Computed values

With CAM-B3LYP, we obtain for Ga4AlAs2Sb3 (Imm2, no. 44) ((100) in-plane biaxial strain of +2%) a calculated band gap of 3.18 eV.

Calculations on Si8H19AlCl2N2 (P21) with r2SCAN+D3(BJ) yield a calculated band gap of 3.60 eV.

Calculations on In2Al3AsBi4 (R3m, no. 160) with DFT (r2SCAN) yield a calculated band gap of 0.00 eV.

Calculations on HfTiZr4Si4 (hafnium titanium zirconium silicide) (P4/m, no. 83) ((001) in-plane biaxial strain of -1%) with hybrid DFT (HSE06) yield a calculated band gap of 0.00 eV.

With PBEsol+D3, we obtain for C9H7P3 (P-1, no. 2) a calculated band gap of 1.36 eV.

Calculations on Y2CoPdC (yttrium cobalt palladium carbide) (P4/mmm, no. 123) ((001) in-plane biaxial strain of -1%) with BEEF-vdW yield a calculated band gap of 0.00 eV.

With hybrid DFT (HSE06), we obtain for ilmenite NiTiO3 (R-3) (+2% uniaxial strain along [0001]) a calculated band gap of 4.07 eV.

Calculations on PtSSe (P3m1, no. 156) ((0001) in-plane biaxial strain of +1.5%) with r2SCAN+rVV10 (remark: doubtful: the gap is so narrow that the bands may be crossed or inverted) yield a calculated band gap of 0.05 eV.

Calculations on Sr3Ga3Ge2TaO14 (P321, no. 150) ((0001) in-plane biaxial strain of +2%) with hybrid DFT (HSE06) yield a calculated band gap of 5.25 eV.

With hybrid DFT (HSE06), we obtain for CaCrH6 (calcium chromium hydride) (R-3, no. 148) a calculated band gap of 0.00 eV.

With DFT (r2SCAN), we obtain for indium sesquioxide (Pnma, no. 62) a calculated band gap of 0.85 eV. When In2O3 (Ia-3) is measured, the band gap is 2.8 eV (indirect).

Calculations on Hf3Si2GeN8 (Cm) (at 10 GPa) with GW (G₀W₀@PBEsol) yield a calculated band gap of 1.53 eV.